1. CdHgSTe (space group P3m1), -0.8% biaxial strain in the (0001) plane: r²SCAN volume 30 Å³ per atom
2. zirconium tantalum nitride ZrTaN$_{2}$ (space group P$\bar{6}$m2), -2.25% strain along [11$\bar{2}$0], no Poisson relaxation: PET-MAD-S 1.6 (machine-learned potential) energy relative to the unstrained cell 9.199 meV/atom, uniaxial stress, positive in tension -12.10 GPa
3. anatase-type tin dioxide, +2.4% equibiaxial strain in (001): PBEsol (remark: doubtful) hole mass (harmonic mean over directions) 2.558 m_e
4. HfZr3O8 (space group Amm2), -1% biaxial strain in the (001) plane: vdW-DF-cx (remark: doubtful) hole mass (harmonic mean over directions) 1.253 m_e
5. tungsten molybdenum nitride W$_{2}$MoN$_{3}$ (space group Imm2), +2.4% biaxial strain parallel to (001), zero out-of-plane strain: PBEsol density of states within about 0.4 eV of the Fermi level 0.566 states/eV per atom, energy relative to the unstrained cell 32.29 meV/atom, mean in-plane stress, positive in tension 20.41 GPa
6. iridium molybdenum oxide IrMoO$_{5}$ (space group Amm2), +1.5% equibiaxial strain in (001): PBE longest distance from O to its first shell of neighbours 2.059 Å, strain normal to the (001) plane -0.581 %
7. TiVCo2Si2 (space group Pmc21), +2.4% uniaxial strain along [001], other dimensions held: PBE density of states within about 0.4 eV of the Fermi level 0.797 states/eV per atom, energy relative to the unstrained cell 6.513 meV/atom, uniaxial stress, positive in tension 6.870 GPa
8. manganese diselenide (space group Pa$\bar{3}$), AFM, alternating (111) planes: PBE volume 17 Å³ per atom
9. rhenium molybdenum oxide Re$_{3}$MoO$_{12}$ (space group P4/mmm): PBE (remark: doubtful) density of states within about 0.4 eV of the Fermi level 0.203 states/eV per atom
10. TlBGaAl$_{2}$As$_{5}$ (space group R3m): PET-OMat-S (machine-learned potential) volume 23 Å³ per atom
11. 2H-tungsten diselenide, 1.5 GPa: PBE+D3(BJ) change in volume -2.626 %
12. RhCuAl4 (space group I422), +1% uniaxial strain along [110]: AM05 volume 15 Å³ per atom